Q: What does GGA-PBEsol give for Sb replacing Se (site 1 of 2) in Ag2B2SSe3 (C2, no. 5) (substituted fraction x = 1/12) (remark: doubtful: the moment doesn't fit the electron count, so bands are partly filled on this k-mesh)?
A: The net spin moment of the cell is 0.888 μB and the largest spin moment on one atom is 0.200 μB.

Q: What does rVV10 give for a neutral vacant H site in VTe2H (R3m, no. 160) (28 atoms per supercell)?
A: The net spin moment of the cell is 1 μB and the largest spin moment on one atom is 0.283 μB.

Task: estimate the GGA-PBEsol result for a neutral F vacancy in K2NiF6 (Fm-3m) (36-atom cell).
Answer: net spin moment of the cell 1 μB and largest spin moment on one atom 0.697 μB

Q: What does r²SCAN+rVV10 give for a neutral vacant Ir site in TiMnIrGe (F-43m, no. 216) (32 atoms per supercell) (remark: doubtful)?
A: The net spin moment of the cell is 3 μB and the largest spin moment on one atom is 3.678 μB.

Task: estimate the GGA-PBEsol result for a neutral Al vacancy (site 3 of 4) in Al4PAs3 (Pm) (32-atom cell) (remark: doubtful: the moment doesn't fit the electron count, so bands are partly filled on this k-mesh).
Answer: net spin moment of the cell 1.457 μB and largest spin moment on one atom 0.140 μB

Task: estimate the GGA-PBEsol result for Au replacing Al (site 4 of 4) in kyanite (Al2SiO5) (substituted fraction x = 1/8) (remark: doubtful: the moment doesn't fit the electron count, so bands are partly filled on this k-mesh).
Answer: net spin moment of the cell 1.5 μB and largest spin moment on one atom 0.683 μB

Q: What does mTASK give for Ge replacing Bi in K2AuBi (Cmcm, no. 63) (substituted fraction x = 1/8)?
A: The net spin moment of the cell is 1 μB and the largest spin moment on one atom is 0.305 μB.

Task: estimate the r²SCAN result for Gd replacing Y (site 2 of 2) in hexagonal YInO3 (P6_3cm, no. 185) (substituted fraction x = 1/6).
Answer: net spin moment of the cell 7 μB and largest spin moment on one atom 6.930 μB

Q: What does r²SCAN+D3(BJ) give for Se substituting for Ga in alpha-Ga2O3 (R-3c) (1 in 16)?
A: The net spin moment of the cell is 1 μB and the largest spin moment on one atom is 0.312 μB.

Q: What does TM give for a neutral As vacancy (site 3 of 4) in In2PAs (P3m1) (48-atom cell) (remark: doubtful: the moment doesn't fit the electron count, so bands are partly filled on this k-mesh)?
A: The net spin moment of the cell is 0.877 μB and the largest spin moment on one atom is 0.096 μB.

Q: What does PBEsol+D3 give for Sn replacing Te in wurtzite CdTe (substituted fraction x = 1/18) (remark: doubtful)?
A: The net spin moment of the cell is 0.234 μB and the largest spin moment on one atom is 0.037 μB.

Task: estimate the r²SCAN result for a neutral vacant In site (next to 1 N) in In3NP2 (P3m1, no. 156) (biaxially strained by +0.8% in the (0001) plane ({111} in cubic notation), cell of 24 atoms) (remark: doubtful: the moment doesn't fit the electron count, so bands are partly filled on this k-mesh).
Answer: net spin moment of the cell 1.103 μB and largest spin moment on one atom 0.654 μB